Crystal & Space group & System & Method & Remark & Result \\
\hline
HgCd2S3 & Cc & N on S's site, site 4a at 0.37 0.25 0.63 & r2SCAN+rVV10 with HSE06 band edges & - & unpaired electrons (charge +3) 2; unpaired electrons (charge +2) 1; unpaired electrons (charge +1) 0.00; unpaired electrons (charge -1) 0.00 \\
AlF3 & Cmcm & O on F's site, site 4c at 0 0.03 0.25 & r2SCAN with HSE06 band edges & - & unpaired electrons (charge +1) 2; unpaired electrons (charge 0) 1; unpaired electrons (charge -1) 0.00 \\
monoclinic strontium zinc tungstate & P2$_{1}$/c, monoclinic & substitutional Li on the Zn site & r2SCAN with HSE06 band edges & The perfect crystal gains by a distortion that a defect or a carrier set off in another calculation, so it is probably unstable at 0 K, and these numbers are for the undistorted form & unpaired electrons (charge +2) 1; unpaired electrons (charge +1) 0.00; unpaired electrons (charge -1) 0.00 \\
MgCdTe2 & P-4m2 & Cd on Te's site & r2SCAN+rVV10 with HSE06 band edges & further charges may be stable & unpaired electrons (charge +2) 0.00; unpaired electrons (charge 0) 0.00; unpaired electrons (charge -1) 1 \\